First-principles data

Si(111), with one H on each top Si atom, etch step (*Si)Si(OH)3 + HF(g) → *SiH + SiF(OH)3(g) (HF breaking the last Si-Si back bond; once the site has reacted with 2 H2O), 1.15 nm² cell / transition-state theory on ωB97M-V//r2SCAN+rVV10 (remark: r2SCAN+rVV10 missed its lab check on barriers) / log10 of the reaction rate per free site (s⁻¹) from the gas at 1 Torr and 25 °C: -18.7 / log10 of the reaction rate per free site (s⁻¹) from the gas at 1 Torr and 250 °C: -9.7 / log10 of the reaction rate per free site (s⁻¹) from the gas at 1 Torr and 600 °C: -4.8 / base-10 logarithm of the forward rate constant in s⁻¹ at 25 °C, with the adsorbed state as the initial state: -16.2 / base-10 logarithm of the forward rate constant in s⁻¹ at 250 °C, with the adsorbed state as the initial state: -4.0 / base-10 logarithm of the forward rate constant in s⁻¹ at 600 °C, with the adsorbed state as the initial state: 2.5
Si0.5Ge0.5(100)-2×1 capped with one H per dimer atom, etch step (*Ge)2SiF2 + HF(g) → (*Ge)SiF3 + *GeH (HF breaking the Si-Ge back bond; once the site has reacted with 1 HF), at a site where one Si atom starts bonded to F at 1.60, F at 1.60, Ge at 2.37, Ge at 2.37 Å, 1.22 nm² cell / transition-state theory on ωB97M-V//r2SCAN+rVV10 with a CCSD(T) cluster correction (remark: r2SCAN+rVV10 missed its lab check on barriers; a lower path may exist; one random arrangement of the alloy) / log10 of the reaction rate per free site (s⁻¹) from the gas at 1 Torr and 25 °C: -21.3 / log10 of the reaction rate per free site (s⁻¹) from the gas at 1 Torr and 250 °C: -10.9 / log10 of the reaction rate per free site (s⁻¹) from the gas at 1 Torr and 600 °C: -5.2 / base-10 logarithm of the forward rate constant in s⁻¹ at 25 °C, with the adsorbed state as the initial state: -15.6 / base-10 logarithm of the forward rate constant in s⁻¹ at 250 °C, with the adsorbed state as the initial state: -3.7
α-cristobalite SiO2(101) at a single-silanol coverage of 4.9 groups/nm², etch step (*O)2GeF2 + HCl(g) → (*O)GeClF2 + *OH (HCl breaking the Ge-O back bond; once the site has reacted with 1 HF; Ge in place of the reacting Si atom), 1.63 nm² cell / transition-state theory on r2SCAN+rVV10 (remark: this method missed its lab check on barriers) / log10 of the reaction rate per free site in s⁻¹ from the gas phase at 1 Torr and 25 °C: -5.4 / log10 of the reaction rate per free site in s⁻¹ from the gas phase at 1 Torr and 250 °C: -2.1 / log10 of the reaction rate per free site in s⁻¹ from the gas phase at 1 Torr and 600 °C: -0.2 / log10 of the forward rate constant (s⁻¹) at 25 °C, starting from the adsorbed reactant: -2.2 / log10 of the forward rate constant (s⁻¹) at 250 °C, starting from the adsorbed reactant: 4.0 / log10 of the forward rate constant (s⁻¹) at 600 °C, starting from the adsorbed reactant: 7.2
α-AlF3(01-12) with one added AlF3 unit, ligand transfer F* + BBr3 → Br* + BFBr2, which hands Br to the added Al atom (originally bonded to 5 F), 1.92 nm² cell / transition-state theory on ωB97M-V//r2SCAN+rVV10 (remark: r2SCAN+rVV10 missed its lab check on barriers; the barrier may be largely the molecule's release from another site) / log10 of the reaction rate per free site (s⁻¹) from the gas at 1 Torr and 150 °C: -1.6 / log10 of the reaction rate per free site (s⁻¹) from the gas at 1 Torr and 250 °C: -1.3 / log10 of the reaction rate per free site (s⁻¹) from the gas at 1 Torr and 350 °C: -1.0 / base-10 logarithm of the forward rate constant in s⁻¹ at 150 °C, with the adsorbed state as the initial state: 2.2 / base-10 logarithm of the forward rate constant in s⁻¹ at 250 °C, with the adsorbed state as the initial state: 4.0 / base-10 logarithm of the forward rate constant in s⁻¹ at 350 °C, with the adsorbed state as the initial state: 5.3
(0001)-oriented β-Si3N4 capped with F and NH at respective areal densities of 6.0 and 6.0 per nm², etch step (*N)2(*NH)SiF + H2O(g) → (*N)2SiF(OH)···*NH2 (H2O adding across the Si-N back bond (to *NH)), 1.50 nm² cell / transition-state theory on HSE06-D3(BJ)//r2SCAN+rVV10 with a CCSD(T) cluster correction (remark: r2SCAN+rVV10 missed its lab check on barriers) / log10 of the reaction rate per free site in s⁻¹ from the gas phase at 1 Torr and 25 °C: -22.9 / log10 of the reaction rate per free site in s⁻¹ from the gas phase at 1 Torr and 250 °C: -12.4 / log10 of the reaction rate per free site in s⁻¹ from the gas phase at 1 Torr and 600 °C: -6.6 / log10 of the forward rate constant (s⁻¹) at 25 °C, starting from the adsorbed reactant: -18.7 / log10 of the forward rate constant (s⁻¹) at 250 °C, starting from the adsorbed reactant: -6.1 / log10 of the forward rate constant (s⁻¹) at 600 °C, starting from the adsorbed reactant: 0.6
clean Si(001)-(2×1) with a single substitutional Ga in the top layer, at the nearest equivalent site not directly bonded to the reaction site, reaction SiH2Cl2(g) → SiHCl2* + H* (dissociative adsorption) at the two atoms of one dimer (bare Si and bare Si), 2.36 nm² cell / transition-state theory on HSE06-D3(BJ)//r2SCAN+rVV10 (remark: r2SCAN+rVV10 missed its lab check on barriers) / log10 of the reaction rate per free site in s⁻¹ from the gas at 1 Torr and 400 °C: 3.6 / log10 of the reaction rate per free site in s⁻¹ from the gas at 1 Torr and 600 °C: 3.1 / log10 of the reaction rate per free site in s⁻¹ from the gas at 1 Torr and 800 °C: 2.8 / log10 of the reaction rate per free site in s⁻¹ from the gas at 1 Torr and 1000 °C: 2.7 / base-10 logarithm of the rate constant (s⁻¹) at 400 °C, with the adsorbed state as the initial state: 9.0 / base-10 logarithm of the rate constant (s⁻¹) at 600 °C, with the adsorbed state as the initial state: 9.6
chlorinated monoclinic HfO2(-111), with 2.3 terminal Cl and 6.9 bridging Cl per nm², etch step *HfCl2 + HCl(g) → *HfCl2-Cl + H (on 1 O) (HCl splitting its H-Cl bond), at a site where one Hf atom starts bonded to O at 1.98, O at 2.03, O at 2.06, O at 2.17, O at 2.31, Cl at 2.42, Cl at 2.73 Å, 1.31 nm² cell / transition-state theory on r2SCAN+rVV10 (remark: not checked against measurements; includes the strain of a crowded layer) / log10 of the reaction rate per free site (s⁻¹) from the gas at 1 Torr and 25 °C: -29.8 / log10 of the reaction rate per free site (s⁻¹) from the gas at 1 Torr and 250 °C: -16.1 / log10 of the reaction rate per free site (s⁻¹) from the gas at 1 Torr and 600 °C: -8.8 / base-10 logarithm of the forward rate constant in s⁻¹ at 25 °C, with the adsorbed state as the initial state: -24.7 / base-10 logarithm of the forward rate constant in s⁻¹ at 250 °C, with the adsorbed state as the initial state: -9.3 / base-10 logarithm of the forward rate constant in s⁻¹ at 600 °C, with the adsorbed state as the initial state: -1.2
otherwise H-passivated 4H-SiC(000-1) surface with bilayer-high steps, reaction SiHCl3(g) → SiHCl2* + Cl* (dissociative adsorption; SiHCl2 goes to the C atom and Cl to the Si atom) at an atom of a step's edge and a top atom bonded to it (bare Si and bare C), 2.62 nm² cell / transition-state theory on RPBE//r2SCAN+rVV10 (remark: r2SCAN+rVV10 missed its lab check on barriers) / log10 of the reaction rate per free site in s⁻¹ from the gas at 1 Torr and 1100 °C: -0.3 / log10 of the reaction rate per free site in s⁻¹ from the gas at 1 Torr and 1350 °C: 0.1 / log10 of the reaction rate per free site in s⁻¹ from the gas at 1 Torr and 1600 °C: 0.3
clean strained Ge(001)-(2×1), ε∥ = −3.0%, reaction SiH4(g) → SiH3* + H* (dissociative adsorption) at the two atoms of one dimer (bare Ge and bare Ge), 2.41 nm² cell / transition-state theory on r2SCAN+rVV10 (remark: this method missed its lab check on barriers) / log10 of the reaction rate per free site in s⁻¹ from the gas at 1 Torr and 300 °C: 0.5 / log10 of the reaction rate per free site in s⁻¹ from the gas at 1 Torr and 400 °C: 0.9 / log10 of the reaction rate per free site in s⁻¹ from the gas at 1 Torr and 500 °C: 1.3 / base-10 logarithm of the rate constant (s⁻¹) at 300 °C, with the adsorbed state as the initial state: 7.0 / base-10 logarithm of the rate constant (s⁻¹) at 400 °C, with the adsorbed state as the initial state: 7.7 / base-10 logarithm of the rate constant (s⁻¹) at 500 °C, with the adsorbed state as the initial state: 8.2
fluorinated α-Al2O3(0001), with 15.3 F per nm², ligand transfer F* + BBr3 → Br* + BFBr2, which hands Br to a top Al atom (originally bonded to 3 O and 3 F), 1.37 nm² cell / transition-state theory on r2SCAN+rVV10 (remark: this method missed its lab check on barriers; a surface atom is also pulled from its site) / log10 of the reaction rate per free site (s⁻¹) from the gas at 1 Torr and 150 °C: -28.3 / log10 of the reaction rate per free site (s⁻¹) from the gas at 1 Torr and 250 °C: -22.7 / log10 of the reaction rate per free site (s⁻¹) from the gas at 1 Torr and 350 °C: -18.8 / base-10 logarithm of the forward rate constant in s⁻¹ at 150 °C, with the adsorbed state as the initial state: -20.0 / base-10 logarithm of the forward rate constant in s⁻¹ at 250 °C, with the adsorbed state as the initial state: -13.8 / base-10 logarithm of the forward rate constant in s⁻¹ at 350 °C, with the adsorbed state as the initial state: -9.5
clean (111) surface of palladium, etch step SF6(g) → F (on 1 Pd) + F (on 3 Pd) + SF4 (on 1 Pd), where the SF4 is held only through its F, with no bond from its S to the surface (SF6 breaking its S-F bond), 1.05 nm² cell / transition-state theory on r2SCAN+rVV10 (remark: not checked against measurements; r2SCAN+rVV10's magnetism here may be an artefact) / log10 of the reaction rate per free site (s⁻¹) from the gas at 1 Torr and 25 °C: -2.3 / log10 of the reaction rate per free site (s⁻¹) from the gas at 1 Torr and 250 °C: 0.7 / log10 of the reaction rate per free site (s⁻¹) from the gas at 1 Torr and 600 °C: 2.6 / base-10 logarithm of the forward rate constant in s⁻¹ at 25 °C, with the adsorbed state as the initial state: 3.0 / base-10 logarithm of the forward rate constant in s⁻¹ at 250 °C, with the adsorbed state as the initial state: 7.9 / base-10 logarithm of the forward rate constant in s⁻¹ at 600 °C, with the adsorbed state as the initial state: 10.6